First-principles data

| Crystal | Space group | Theory | Volume per atom [Å³/atom] |
|---|---|---|---|
| InAl3As2Sb2 | #160 | r2SCAN+SOC | 27.5 |
| rock-salt germanium carbide | #225 | LAK | 10.3 |